Cd2SrO3 (space group No. 71), keeping the SrZn2O3 lattice by r2SCAN → calculated energy gap 0.5 eV
AgK4Cl5 (space group No. 166) by optPBE-vdW → calculated energy gap 2.9 eV
Mg2CdZnTe4 (space group Pmm2), +3.38% shear strain between [010] and [100] by MN12-SX → calculated energy gap 2.3 eV
ordered Hg0.4Zn0.6S (space group No. 160), +2% axial strain in the [11-20] direction by PBEsol → calculated energy gap 0.5 eV
orthorhombic ZnGeN2 (space group No. 33) by HSE06 → calculated energy gap 3.3 eV [experiment: band gap 3.2 eV]
YNbO4 (space group P2/c) by HSE06 → calculated energy gap 5.0 eV [experiment: YNbO4 (C2/c): optical gap 4.4 eV (luminescence excitation spectrum)]
PtNiGd2Cd2Ge4 (space group No. 21) by PBEsol+DMFT (remark: 4f levels left out) → calculated energy gap 0.0 eV
Pt3Pd3La4Y2 (space group No. 139) by LDA → calculated energy gap 0.0 eV
Zr3InN (space group Pmmm) by HSE06 → calculated energy gap 0.0 eV
B1 TiC, +0.5% axial strain in the [110] direction by HSE06 → calculated energy gap 0.0 eV
BiAlO3 (space group P4mm), at 20 GPa by CAM-B3LYP → calculated energy gap 5.7 eV
GaAl2SbP2 (space group Cm) by HSE06 → calculated energy gap 1.4 eV
VZrTaN3 (space group No. 174), keeping the TaNbVN3 lattice by HSE06 → calculated energy gap 0.0 eV
ZrSrTeO6 (space group No. 149) by HSE06 → calculated energy gap 4.5 eV
ordered InAs0.8Sb0.2 (space group No. 160), uniaxial [11-20] strain of +1.5%, laterally clamped by HSE06 → calculated energy gap 0.0 eV
hexagonal Na3Sb (space group P63/mmc) by LDA (VWN) → calculated energy gap 0.4 eV [experiment: band gap 1.1 eV (hexagonal, n-type photocathode)]
Cd4S2TeSe (space group No. 119) by LDA → calculated energy gap 0.0 eV
InGaSe2 (space group Pmn21) by LDA → calculated energy gap 0.5 eV
PdPtHfY (space group No. 216) by HSE06 → calculated energy gap 0.0 eV
Heusler HfPd2Sn (space group Fm-3m), +0.8% biaxial strain in the (001) plane by HSE06 → calculated energy gap 0.0 eV
Ga2SiTe (space group No. 122) by HSE06 → calculated energy gap 1.4 eV
SrGe2Te3 (space group P-3m1), on the lattice of SrSn2Te3 by rev-vdW-DF2 → calculated energy gap 0.8 eV
ScNiSn (space group P63mc) by LDA → calculated energy gap 0.0 eV
GaHgTeI (space group No. 156) by DSH → calculated energy gap 1.9 eV
TiTaSb (space group No. 129) by HSE06 → calculated energy gap 0.0 eV
LiNi2IO6 (space group R3) by mTASK → calculated energy gap 2.8 eV
CsBrF2 (space group No. 194) by rSCAN → calculated energy gap 3.6 eV
Y3CuN2S2 (space group No. 115) by r2SCAN → calculated energy gap 0.9 eV
GeO2 (space group No. 87) by DSH → calculated energy gap 6.9 eV [experiment: GeO2 (amorphous): optical gap 5.63 eV]
K2Rb2SeS (space group No. 31) by HSE06 → calculated energy gap 3.0 eV
GaPd8 (space group No. 139) by HSE06 → calculated energy gap 0.0 eV
IrPbF6 (space group No. 148) by HISS (remark: doubtful: it relaxed to a cell whose proportions differ from the given one's by over 8%) → calculated energy gap 3.2 eV